DFT results

Crystal, Symmetry, Case, Functional, Remark, Result
N on O's site in amorphous In-Zn oxide (In:Zn = 2:1), -, "at an O site originally bonded to In at 2.09 Å, In at 2.09 Å, In at 2.12 Å", HSE06, "a learned potential made the glass; not checked against measurements, and a related check on crystals missed; one site in one model; includes a lasting rearrangement of the glass", "ΔE for filling V_O with ½N2 (q = 0 → -1, EF = E_CBM, negative if favorable) 1.79 eV; ΔE for filling V_O with ½N2 (q = +2 → -1, EF = E_CBM, negative if favorable) 2.93 eV"
bare NiAl(110) surface, -, "surface Al atom (bonded to 6 Ni and 4 Al, and to I of the adsorbate; 0.1 Å below the adsorbate-free surface's top heavy atom; one of 4 alike) beside reacted SiI4 (split into Si (on Al and Ni) and 4 × I (on Al and Ni)), surface coverage 1.08 nm⁻²", r²SCAN on r²SCAN+rVV10 geometries, other products may be lower, "Bader charge on Al in the ground state 1.68 e; Bader charge on core-ionised Al, counting the hole's positive charge 0.05 e; spread of the Al 2p3/2 initial-state shifts across like atoms (highest minus lowest) 0.21 eV"
Rh(Me-amd)(CO)2/HCHO process for thermal Rh ALD on Rh(111), -, "doses: 10 Pa for 2 s then 100 Pa for 10 s, with 5 s purges, Me-amd: N,N'-dimethylacetamidinate", a mean-field microkinetic model on r²SCAN+rVV10//rev-vdW-DF2 (worse than guessing on published processes), "this model missed its lab check; the model has no sink for the precursor's carbon, so any that stays limits growth; the slab's lower magnetic state isn't used; no growth of Rh, with solid C favoured; that may be false, as this functional puts deposition too far uphill", net growth per cycle of rhodium at a deposition temperature of 100 °C 0.00 atoms/nm²; net growth per cycle of rhodium at a deposition temperature of 200 °C 0.00 atoms/nm²
polar o-ZrO2 with 3.12% of the cations replaced by Sr and 1.56% of the O sites left vacant as compensation, -, "polar-phase (001) in-plane lattice, ε∥ = -3%, this phase in its lowest-energy epitaxial orientation, single quasirandom Zr31SrO63 supercell", r²SCAN+rVV10, -, "volume per cation 33.61 Å3; in-plane film stress, averaged over the two in-plane directions (tensile > 0) -4.7 GPa"
TiN, Fm-3m, "free-standing 1.83 nm thick (111) film, 15 atomic layers, both faces Ti-terminated, 300 K, current along [1-21]", RPBE on rescaled r²SCAN geometries, not checked against measurements, G_ball/W (ΔEF = -0.2 eV) 13.7 G₀/nm; G_ball/W (ΔEF = -0.1 eV) 14.2 G₀/nm; G_ball/W (ΔEF = +0.1 eV) 15.7 G₀/nm; G_ball/W (ΔEF = +0.2 eV) 16.3 G₀/nm
zinc-blende InAs, F-43m, "O on As's site, with the pure elements as reservoirs", r²SCAN+rVV10 with HSE06 band edges, not checked against measurements, formation energy with the Fermi level at midgap -0.92 eV; stable charge state q at midgap EF 1 e
"7-cation-layer CeO2(110) slab (fluorite, Fm-3m) in vacuum", -, clean surface, HSE06 on r²SCAN+rVV10 geometries, not checked against measurements; the k-mesh can miss a band edge, "ionisation energy (mean of both faces) 5.62 eV; depth of the conduction band minimum below the vacuum level, averaged over both faces 2.61 eV; theoretical band gap Eg (counting any surface states) 3.01 eV"
"Si0.5Ge0.5(100)-(2×1), with one Cl on each dimer atom versus amorphous SiO2 with 4.1 OH per nm²", -, "initial uptake of GeH4 with no inhibitor, P_prec = 10 Pa", transition-state theory on optB88-vdW//r²SCAN+rVV10 (no better than guessing on published processes), "r2SCAN+rVV10 missed its lab check on sticking probabilities; first steps on ideal surfaces, not a film's selectivity; one patch of a glass that a learned potential made; the limits are for a further step that takes 1 s or no time; the reference surface relaxed to a lower form; the slab has a lower form; this approach missed its lab check on selectivity", lower limit of log10 of the uptake-rate selectivity for Cl-terminated SiGe over SiO2 at 400 °C -6.5; lower limit of log10 of the uptake-rate selectivity for Cl-terminated SiGe over SiO2 at 500 °C -7.4; lower limit of log10 of the uptake-rate selectivity for Cl-terminated SiGe over SiO2 at 600 °C -8.2; upper limit of log10(uptake rate on Cl-terminated SiGe / uptake rate on SiO2) at 400 °C 1.3; upper limit of log10(uptake rate on Cl-terminated SiGe / uptake rate on SiO2) at 500 °C 1.2; upper limit of log10(uptake rate on Cl-terminated SiGe / uptake rate on SiO2) at 600 °C 1.2
AuLa2, Pnma, r2SCAN-optimized geometry with lattice parameters b < a < c, r²SCAN + spin-orbit coupling + Boltzmann transport with a constant relaxation time, the same calculation in r2SCAN missed its lab check on Hall coefficients for a constant mean free path; a component's sign depends on the scattering that is assumed; so anisotropic that a polycrystal's value can lie far from the mean, "ordinary low-field Hall coefficient RH for B ∥ a at 295 K (negative for electrons) 5.22 ×10⁻¹⁰ m³/C; 295 K ordinary Hall coeff. (low field, B along b, − for electrons, + for holes) 8.63 ×10⁻¹⁰ m³/C; low-field ordinary Hall coefficient RH at 295 K for B ∥ c 0.855 ×10⁻¹⁰ m³/C; direction-averaged ordinary low-field Hall coefficient RH at 295 K (negative for electrons) 4.90 ×10⁻¹⁰ m³/C"
the gas-phase dissociation InHEt⁺ → InH⁺ + C2H5, -, -, ωB97M-V//ωB97X-D3(BJ), not checked against measurements, 0 K dissociation energy 2.82 eV
zinc-blende GaAs, -, "nearest-neighbor O(As)–H(i) pair, ground-state structure at each charge state q", HSE06, it may have changed its form, "ΔEf at -2% biaxial strain in the (001) plane, lowest-energy defect orientation, q = 0 -223 meV"
phosphosilicate glass (PSG) with P:Si = 1:8 (Si32P4O74 model), -, "one Xe atom, bottleneck geometry for a single cell: centre to nearest atom of the empty glass 2.21 Å, ring composition 9 Si, 1 P and 10 O, shortest guest–glass separation Xe···O 2.89 Å", PBE0-D3(BJ) on r²SCAN+rVV10 geometries, not checked against measurements; the glass is a bond-switching model, "permeation activation energy EP (maximum along the most favorable pathway through the glass, measured from the free gas) 2.23 eV; percolation barrier for diffusion through the glass, measured from the deepest site 1.98 eV"